Calculated properties

ordered Sr0.5Ca0.5Te (P4/mmm) by r2SCAN => elastic stiffness constant C13 12.73 GPa, elastic stiffness constant C33 86.28 GPa, elastic stiffness constant C44 18.01 GPa, ν_VRH 0.234, polycrystalline longitudinal sound velocity 3.918 km/s, transverse acoustic velocity vT in polycrystalline form 2.309 km/s